HSE06+D3 run on Mg2Al2S2Se3 [No. 164], two-dimensional crystal, 2 layers finished: ⟨dNN⟩ = 2.372 Å, thickness d from the bottommost to the topmost atom = 28.08 Å, average interlayer spacing = 15.80 Å
LC-ωPBE run on hexagonal Rb2GeF6 [No. 186], Rb_i^{0}, 36-atom cell (remark: doubtful) finished: total spin moment ms of the cell = 1 μB
PBEsol run on Cs2CuAuCl2Br4 [No. 139] finished: Debye temperature (elastic) = 133.6 K
r²SCAN+SOC run on Zr2TiAu [No. 123], (1 1 0) facet, 4.4 Å film finished: electron work function = 3.88 eV